τ-MnAl (P4/mmm); DFT-r2SCAN; volumetric mass density 4.87 g/cm³; energy relative to the most stable decomposition products -67 meV/atom; D(E_F) 0.36 per eV per atom; vs lab value: MnAl (τ (L1_0), P4/mmm): density 5.2 g/cm³
Mg₂MnAl₃ (R3̄m, no. 166); DFT-r2SCAN; volumetric mass density 2.96 g/cm³; energy relative to the most stable decomposition products 11 meV/atom; cohesive energy per atom 3.04 eV atom⁻¹; D(E_F) 0.39 per eV per atom
Hf₂B (P6₃/mmc, no. 194); DFT-r2SCAN; volumetric mass density 12.57 g/cm³; energy relative to the most stable decomposition products 21 meV/atom; cohesive energy per atom 6.82 eV atom⁻¹; D(E_F) 0.44 per eV per atom
Na₄Mg₄Pb₃ (C2/m, no. 12); DFT-r2SCAN; volumetric mass density 4.73 g/cm³; energy relative to the most stable decomposition products 26 meV/atom; cohesive energy per atom 1.99 eV atom⁻¹; D(E_F) 0.04 per eV per atom
BaCu3NbO5 (Pc); DFT-r2SCAN; volumetric mass density 5.66 g/cm³; energy relative to the most stable decomposition products 43 meV/atom; cohesive energy per atom 5.38 eV atom⁻¹
Ca₂CuTeO₆ (P2₁/c, no. 14); DFT-r2SCAN; volumetric mass density 5.19 g/cm³; energy relative to the most stable decomposition products 31 meV/atom; cohesive energy per atom 4.76 eV atom⁻¹
Hf₂Ta₄W₆Si (R3̄m, no. 166); DFT-r2SCAN; volumetric mass density 16.18 g/cm³; energy relative to the most stable decomposition products 127 meV/atom; cohesive energy per atom 7.61 eV atom⁻¹; D(E_F) 0.63 per eV per atom
SrHf₂O₅ (Fddd, no. 70); DFT-r2SCAN; volumetric mass density 7.96 g/cm³; energy relative to the most stable decomposition products 21 meV/atom; cohesive energy per atom 7.28 eV atom⁻¹
gallium(I) selenide (Ga₂Se) (P3̄m1, no. 164); r²SCAN+rVV10; volumetric mass density 5.14 g/cm³; energy relative to the most stable decomposition products 79 meV/atom; cohesive energy per atom 3.29 eV atom⁻¹; D(E_F) 0.10 per eV per atom; vs lab value: Ga2Se (phase not stated): density 5.02 g/cm³
Cu₄GeO₆ (C222, no. 21); r²SCAN+U; volumetric mass density 5.65 g/cm³; energy relative to the most stable decomposition products 60 meV/atom
Ca₄ScV₃O₁₂ (Ia3̄, no. 206); DFT-r2SCAN; volumetric mass density 3.58 g/cm³; energy relative to the most stable decomposition products 13 meV/atom; cohesive energy per atom 6.17 eV atom⁻¹; D(E_F) 0.43 per eV per atom
K₃CaY₃Te₇ (R3m, no. 160); r²SCAN+rVV10; volumetric mass density 4.48 g/cm³; cohesive energy per atom 4.20 eV atom⁻¹
YCuTeS (P3m1); r²SCAN+rVV10; volumetric mass density 5.36 g/cm³; energy relative to the most stable decomposition products 58 meV/atom; cohesive energy per atom 4.84 eV atom⁻¹
WSeF₂ (P4/mbm, no. 127); r²SCAN+U+rVV10; volumetric mass density 6.53 g/cm³; energy relative to the most stable decomposition products 226 meV/atom; D(E_F) 0.17 per eV per atom
Ga₂HfTaN₅ (Pca2₁, no. 29); DFT-r2SCAN; volumetric mass density 8.59 g/cm³; energy relative to the most stable decomposition products 93 meV/atom; cohesive energy per atom 5.94 eV atom⁻¹
LaCmAu₂ (Pmn2₁, no. 31); DFT-r2SCAN; volumetric mass density 12.29 g/cm³; energy relative to the most stable decomposition products 8 meV/atom; cohesive energy per atom 4.49 eV atom⁻¹; D(E_F) 0.63 per eV per atom